Calculated properties

Q: What does r2SCAN meta-GGA give for BaSc$_{3}$Al$_{8}$ in P3m1?
A: The density ρ is 3.410 g/cm³, the mean distance to the closest neighbouring atom is 2.852 Å, the a-axis lattice constant is 5.498 Å, the c-axis lattice parameter is 9.080 Å and the average of the 16 shortest interatomic distances from the Sc site is 3.248 Å.

Task: estimate the r2SCAN+rVV10 result for Hf2SSe2Te in P3m1.
Answer: density ρ 7.233 g/cm³, mean distance to the closest neighbouring atom 2.662 Å, a-axis lattice constant 3.769 Å, c-axis lattice parameter 12.59 Å and average of the 6 shortest interatomic distances from the Hf site 2.691 Å

Q: What does HSE06 hybrid DFT give for BaSr$_{3}$O$_{4}$ in Pm-3m (under biaxial strain of +1% in the (001) plane)?
A: The density ρ is 5.214 g/cm³, the mean distance to the closest neighbouring atom is 2.615 Å, the distance from strontium to the closest atom in its first coordination shell is 2.615 Å, the maximum first-shell bond length around strontium is 2.658 Å and the strain along the (001) plane normal is -0.630 %.

Task: estimate the HSE06 hybrid DFT result for In$_{4}$Al$_{3}$Sb$_{7}$ in R3m.
Answer: density ρ 5.078 g/cm³, mean distance to the closest neighbouring atom 2.732 Å, a-axis lattice constant 4.513 Å, c-axis lattice parameter 77.46 Å and average of the 4 shortest interatomic distances from the Sb site 2.766 Å

Task: estimate the GGA-PBEsol result for SnGe in F-43m (under biaxial strain of +4.5% in the (001) plane).
Answer: density ρ 5.317 g/cm³, mean distance to the closest neighbouring atom 2.692 Å, distance from germanium to the closest atom in its first coordination shell 2.692 Å, maximum first-shell bond length around germanium 2.692 Å and strain along the (001) plane normal -4.327 %

Q: What does r2SCAN meta-GGA give for AuIn$_{4}$ in Ccce?
A: The density ρ is 8.762 g/cm³, the mean distance to the closest neighbouring atom is 2.852 Å, the a-axis lattice constant is 6.291 Å, the b-axis length is 12.34 Å, the c-axis lattice parameter is 6.409 Å and the mean separation ⟨d⟩ between indium and its 4 closest neighbors is 2.984 Å.

Task: estimate the r2SCAN meta-GGA result for CdTe (uniaxial strain ∥ [001]: +3%).
Answer: density ρ 5.620 g/cm³, mean distance to the closest neighbouring atom 2.846 Å, distance from tellurium to the closest atom in its first coordination shell 2.846 Å, maximum first-shell bond length around tellurium 2.846 Å and average lateral strain -1.187 %
Measurements on unstrained CdTe (cubic, F-43m) find a density of 5.86 g/cm³.

Task: estimate the r2SCAN meta-GGA result for BeHgS$_{2}$ in Pmn2$_{1}$.
Answer: density ρ 5.880 g/cm³, mean distance to the closest neighbouring atom 2.201 Å, a-axis lattice constant 3.712 Å, b-axis length 7.739 Å, c-axis lattice parameter 5.382 Å and shortest Hg nearest-neighbor distance 2.511 Å

Task: estimate the r2SCAN meta-GGA result for PbCd4Te4Se in Imm2.
Answer: density ρ 5.719 g/cm³, mean distance to the closest neighbouring atom 2.799 Å, a-axis lattice constant 4.683 Å, b-axis length 23.22 Å, c-axis lattice parameter 6.655 Å and mean separation ⟨d⟩ between tellurium and its 4 closest neighbors 2.885 Å

Task: estimate the r2SCAN meta-GGA result for Nb$_{3}$TiC$_{2}$N$_{2}$ in Pmm2.
Answer: density ρ 7.312 g/cm³, mean distance to the closest neighbouring atom 2.169 Å, a-axis lattice constant 3.105 Å, b-axis length 4.401 Å, c-axis lattice parameter 6.292 Å and average of the 6 shortest interatomic distances from the Ti site 2.188 Å

Task: estimate the r2SCAN meta-GGA result for Mg2SrWO6 in C2/m.
Answer: density ρ 5.201 g/cm³, mean distance to the closest neighbouring atom 1.978 Å, a-axis lattice constant 10.84 Å, b-axis length 5.382 Å, c-axis lattice parameter 5.182 Å and lattice angle β of the conventional cell 118.5 degrees

Task: estimate the r2SCAN meta-GGA result for Li$_{7}$Zn in Fm-3m.
Answer: density ρ 1.300 g/cm³, mean distance to the closest neighbouring atom 2.952 Å, a-axis lattice constant 8.349 Å and average of the 12 shortest interatomic distances from the Li site 2.952 Å

Task: estimate the r2SCAN meta-GGA result for LaNiAs in P6$_{3}$/mmc.
Answer: density ρ 7.345 g/cm³, mean distance to the closest neighbouring atom 2.653 Å, a-axis lattice constant 4.154 Å, c-axis lattice parameter 8.248 Å and average of the 3 shortest interatomic distances from the Ni site 2.398 Å

Q: What does r2SCAN meta-GGA give for HfCoZn in Cmcm?
A: The density ρ is 11.32 g/cm³, the mean distance to the closest neighbouring atom is 2.550 Å, the a-axis lattice constant is 3.984 Å, the b-axis length is 8.872 Å, the c-axis lattice parameter is 5.027 Å and the average of the 15 shortest interatomic distances from the Hf site is 2.952 Å.

Task: estimate the r2SCAN meta-GGA result for MgCrO$_{4}$ in I4$_{1}$/amd.
Answer: density ρ 3.451 g/cm³, mean distance to the closest neighbouring atom 1.724 Å, a-axis lattice constant 6.638 Å, c-axis lattice parameter 6.129 Å and average of the 8 shortest interatomic distances from the Mg site 2.258 Å

Q: What does GGA-PBEsol give for SrTeO$_{4}$ in P2/c?
A: The density ρ is 5.320 g/cm³, the mean distance to the closest neighbouring atom is 2.002 Å, the a-axis lattice constant is 5.456 Å, the b-axis length is 6.034 Å, the c-axis lattice parameter is 5.307 Å and the lattice angle β of the conventional cell is 93.91 degrees.